BN, P migration by the interstitial mechanism, zinc-blende, charge +1 by DFT-HSE06 (remark: At the highest saddle the closed shell isn't the lowest electronic state; this method missed its lab check) => three-dimensional diffusion barrier 4.17 eV
Tl3AsO4 (13-40) in No. 173, top layer half a plane of Tl2O2, then 2 Tl, AsO3, half a plane of Tl2O2 and 2 Tl, from the bulk band edges by DFT-HSE06 => ionization potential 5.81 eV